First-principles data

Calculations on Au_{Cu} in NiAs-type CuSn (sublattice concentration 1/16) with GGA-PBEsol yield a DOS near E_F (about ±0.4 eV) of 0.301 states/eV per atom.
Calculations on PtCu₃Al₄ intermetallic (space group #229) with HSE (remark: doubtful: it includes the strain energy of another functional's geometry) yield a formation energy per atom of -0.45 eV atom⁻¹.
With HSE, we obtain for the (110) face of Sr₄RhAg₂ intermetallic (space group #12) (thickness t = 13.2 Å) a DOS near E_F (about ±0.2 eV) of 0.565 states/eV per atom.
With r²SCAN, we obtain for v_{Pd}⁰ (site 1 of 5) in Pd₁₂NiSn₃ intermetallic (space group #123) (supercell size: 32 atoms) an average nearest-neighbor outward relaxation at the defect site of -0.075 Å and a largest displacement of a host atom of 0.122 Å.
Calculations on Te substituting for Sn in ilmenite-type ZnSnO3 (space group R-3) (1 in 8) with AM05 (remark: doubtful: it includes the strain energy of another functional's geometry) yield an energy of substitution of 2.66 eV.
Calculations on Ru₂CoCuAl₂ intermetallic (space group #123) with GGA-PBEsol (remark: without LO-TO splitting) yield a highest Γ-point phonon frequency of 385 cm^-1.
Calculations on InSnGaF6 (space group P3) with SG4 yield a calculated width of the largest electronic gap close to E_F of 2.943 eV and a calculated gap between the highest occupied and lowest unoccupied levels of 2.943 eV.
Calculations on the (100) surface of IrGeSe (space group P21) (11.2 Å film) with rev-vdW-DF2 (remark: doubtful) yield a work function φ of 5.18 eV.